PrHo3S6 in P21/m by DFT-r2SCAN (remark: without LO-TO splitting) -> maximum zone-center phonon frequency (no LO-TO splitting) 345 cm^-1
kotoite-type Mn3(BO3)2, temperature: 600 K by r2SCAN+U -> cutoff frequency for 50% of the phonon heat transport 73 cm^-1, cutoff frequency for 90% of the phonon heat transport 287 cm^-1